Formula, Space group, Method, Remark, Highest phonon wavenumber at q = 0 (without LO–TO splitting) [1/cm]
Mo5V, "Cmmm, no. 65", PET-OMat-S (machine-learned potential), without LO-TO splitting, 276